Simulation summary

* C3 Nb2 Y2 (P-1): HISS density of states within about 0.4 eV of the Fermi level 0.304 states/eV per atom
* Al6 Cu1 Ir1 Ti1 (P4mm), neutral aluminum vacancy (VAl) (next to 6 Al, 2 Cu and 2 Ir), 36-atom cell: HSE06 density of states within about 0.4 eV of the Fermi level 0.328 states/eV per atom
* Co4 Fe2 Mn1 Pd2 (P3m1): LDA (remark: doubtful: it includes the strain energy of another functional's geometry) formation energy 0.14 eV per atom
* (11-20) Cu1 Ga1 La1 Ni1 surface (R3m), 6.3 Å film: r2SCAN surface energy 1.26 J/m²